## MoO$_2$Br$_2$(a) → MoOBr$_2$(a) + O(a) on the Mo(110) surface with a preadsorbed zinc density of 14.3 atoms/nm², 1.12 nm² cell
harmonic transition-state theory on optB88-vdW//rev-vdW-DF2 results
remark: the same calculation in rev-vdW-DF2 missed its lab check on clean surfaces' barriers; DFT didn't follow the whole path; may be too fast, as any rise to the separated fragments isn't counted
log10 k$_{fwd}$ (s⁻¹) at 200 °C: 0.2
log10 k$_{fwd}$ (s⁻¹) at 300 °C: 2.4
log10 k$_{fwd}$ (s⁻¹) at 400 °C: 3.9
log10 of the reactive sticking coefficient at 300 °C: -2.5

## CH$_2$C(CH)C(CH$_2$)O(a) → CH$_2$C(C)C(CH$_2$)O(a) + H(a) on the Ru(10-11) facet
harmonic transition-state theory on rev-vdW-DF2 results
remark: this method missed its lab check on barriers
log10 k$_{fwd}$ (s⁻¹) at 200 °C: 9.3
log10 k$_{fwd}$ (s⁻¹) at 300 °C: 10.0
log10 k$_{fwd}$ (s⁻¹) at 400 °C: 10.6
log10 of the backward rate constant in site⁻¹ s⁻¹ at 300 °C and unit coverages: 4.6